Computed values

Al<sub>2</sub>In<sub>2</sub>P<sub>2</sub>AsSb (P1, #1) | LAK (remark: doubtful: it includes the strain energy of another functional's geometry) | formation energy referenced to the I-4 phases of In<sub>4</sub>P<sub>2</sub>AsSb and Al<sub>4</sub>P<sub>2</sub>AsSb: 3.443 meV/atom